r2SCAN on HSE06 geometries predicts that Cd on Ga's site next to Ge on Ga's site in wurtzite GaN in P63mc (charge +1, spin 1/2, about C1 symmetry, nucleus: Ga with 4 N at 1.93 to 1.95 Å, 1.95 Å from the atom with the most spin, the lower in isotropic coupling's size of 2 such) (remark: the isotropic part lacks core polarization; in a test radical the isotropic part was over 25% off the all-electron value) has an A_iso(⁶⁹Ga) of -71.5 MHz and a b(⁶⁹Ga) (axial hf term, A∥ = a + 2b) of 1.79 MHz.